Computed values

r2SCAN+rVV10 gives a free-standing (100) film of 8 cation layers cut from tetragonal (P42/nmc) ZrO2 (indexed on a 3.6 × 3.6 × 5.2 Å cell, with 1 NH3 taken up on each face per 37 Å² cell) (remark: not checked against measurements; it may have no barrier to the lower form; only metastable) a surface stress along the cell's 5.20 Å edge (positive if tensile) of -0.02 N/m, a surface stress perpendicular to the cell's 5.20 Å edge (positive if tensile) of 1.68 N/m and a magnitude of the shear surface stress along the cell's 5.20 Å edge of 0.25 N/m.